Computed values

compound, symmetry, theory, mean atomic volume [Å³/atom]
Cu2SbS4, P-3m1, r²SCAN, 19.9